formula & system & functional & remark & E$_{FS}$ − E$_{IS}$ [eV] \\
\hline
near-interfacial V_O in model 2 of an amorphous SiO$_{2}$/InGaZnO$_{4}$ bilayer, both layers amorphous & 2.1 Å into the amorphous InGaZnO4 from interface 2, total charge +1, reaction: H in the O vacancy → the vacancy + H on a nearby anion & HISS & one path at one site in one model; an end point may not be fully relaxed; may include a change elsewhere in the stack; the path dips below its start; the reactants have a lower arrangement; the end differs between HSE06 and r2SCAN; not checked against measurements & -0.68 \\
threefold-coordinated C atom (Si_3≡C•) near the interface of SiO$_{2}$ on polar 4H-SiC faces & 0.8 Å into the 4H-SiC from interface 2, the C face, (000-1), of 4H-SiC against SiO2, total charge +1, reaction: among the atoms of C-H + H on an anion, a step that breaks C-H and C-H and forms H-H & HSE & one path at one site in one model; this method missed its lab check & 2.03 \\
single O vacancy near where Al$_{2}$O$_{3}$ meets the As-terminated (001) face of In$_{0.5}$Ga$_{0.5}$As & 1.0 Å into the amorphous Al2O3 from interface 1, the upper As-terminated (001) face of In0.5Ga0.5As against Al2O3, total charge +1, reaction: H in the O vacancy → the vacancy + H on a nearby anion & HISS & one path at one site in one model; not checked against measurements & 1.64 \\
a Si dangling bond (backed by two Si and one Ge) near the interface of HfO2/SiO2 on Si0.75Ge0.25(001) strained to Si & 0.4 Å into the Si0.75Ge0.25 from interface 1, the upper (001) face of Si0.75Ge0.25 against SiO2, total charge 0, reaction: among the atoms of Si• + HF, a step that breaks Ge-Si, Hf-F and O-H and forms Si-F and Si-H & HISS & one path at one site in one model; not checked against measurements & 1.00 \\
SiO2 on Si(110) & Si dangling bond (backed by three Si, a centre of the Pb family) near the interface, 0.7 Å into the Si from interface 2, total charge 0, reaction: Si• + HF → Si-F + H & r²SCAN & one path at one site in one model; the released atom ends up bonded, not free; an end point may not be fully relaxed; the path dips below its start; not checked against measurements & -0.36 \\